Simulation summary

formula & case & functional & remark & result \\
\hline
aqueous cleavage of the Si-O bond of Si-OH at a corner of the cage Si4O6, whose other corners bear H (a cluster model of SiO2) by HF with H3O⁺ & explicit solvation by 3 extra waters, 1 molar etchant in preassociated form, associative channel & LC-ωPBE-D3(BJ)/SMD//B3LYP-D4 & this method missed its lab check; in ωB97M-V/SMD it lies below a neighboring minimum, so is no barrier from that side & ΔG of TS2 vs. separated reactants (H transfer, 25 °C) 38.2 kJ mol⁻¹ \\
reaction of Si(NH2)2F-NHSiH3 (SiN cluster model) with liquid water to break the Si-N bond & model with 6 extra explicit waters, reacting associatively in pure water & r²SCAN-D4/SMD//B3LYP-D4 & this method missed its lab check; in ωB97M-V/SMD it lies below a neighboring minimum, so is no barrier from that side & ΔG of TS2 vs. separated reactants (H transfer, 25 °C) 34.0 kJ mol⁻¹; ΔG(separated reactants → TS3) at 25 °C with 2 H transfers in TS3 30.6 kJ mol⁻¹; relative Gibbs energy of TS5 (H transfer, 25 °C, separated reactants = 0) -1.7 kJ mol⁻¹ \\